Calculated properties

bct indium metal was studied in LDA, where its density of states N(E) averaged over approximately E$_F$ ± 0.2 eV equals 0.448 states/eV per atom and its mean Fermi velocity ⟨v$_F$⟩ equals 14.65 10⁵ m/s. an As3 Bi1 Ni4(100) slab (#44) (9.2 Å film) was studied in r2SCAN, where its density of states N(E) averaged over approximately E$_F$ ± 0.2 eV equals 0.428 states/eV per atom. an Al2 Nb1 Ni1(100) slab (#119) (5.7 Å film) was studied in r2SCAN, where its density of states N(E) averaged over approximately E$_F$ ± 0.2 eV equals 0.655 states/eV per atom. The (10-10) surface of hcp Pb (P63/mmc) (17.9 Å film) was studied in LDA, where its density of states N(E) averaged over approximately E$_F$ ± 0.2 eV equals 0.577 states/eV per atom.